DFT results

Crystal, Case, Theory, Remark, net areal charge density σ_Bader of the lower TiC [e/nm²], net Bader charge per unit area of the upper Ru [e/nm²]
rock-salt TiC(001) / hcp Ru(0001) junction, "stacking from bottom to top, 10:15 coincidence cell, strain ≤ 1.3%, close-packed rows rotated by 4° from one crystal to the next", r2SCAN, an idealized interface, -0.3, 0.3